crystal, space group, method, volume [Å³/atom]
tetragonal lithium iron(III) oxide, I4̄2d, r²SCAN, 10.8
tetragonal Eu₅Nb₄O₁₆(AsO₄), I4₁/a, r²SCAN, 12.8